## initially bare Si0.5Ge0.5(100), with buckled dimers (p(2×2)), after adsorbing 0.8 HF per nm², 1.23 nm² supercell
r²SCAN+rVV10 results
remark: one random arrangement of the alloy
avg. Bader partial charge prior to modification, surface Si binding 1 added F: -0.15 e
avg. Bader partial charge, surface Si carrying 1 added F, after modification: 0.87 e
mean bond distance ⟨r⟩ before surface treatment for the surviving backbonds to Ge and Si of a surface Si atom to which the treatment attaches 1 F: 2.370 Å
⟨d⟩ after modification (intact back bonds to Ge and Si, surface Si with 1 added F): 2.396 Å